Calculated properties

According to MS-PBEl, OsCoSn4 [I422, tetragonal] (remark: doubtful: it includes the strain energy of another functional's geometry) has a ΔE_f of 0.00 eV atom⁻¹.
At the HSE06 level, B1 lead sulphide shows a calculated bandgap energy of 0.80 eV. In the lab, it shows a band gap of 0.39 eV (300 K).
At the r2SCAN level, Cr4Ga [I4/m, tetragonal] shows a length of lattice vector a of 6.377 Å, a lattice parameter c of 2.880 Å, a theoretical density of 7.875 g cm⁻³, a nearest-neighbor distance averaged over all atoms of 2.443 Å and an average distance from Ga to its 14 nearest neighbors of 2.660 Å.
At the PBEsol level, Ni2ZnHgGa2 [Pmmm] (1 + 1 superlattice) shows an optical reflectivity at a wavelength of 589 nm of 39.69 %, an index of refraction n for 589 nm light of 2.613, an Im(ñ) at 589 nm of 2.068, an index of refraction n for 193 nm light of 0.992 and an Im(ñ) at 193 nm of 1.982.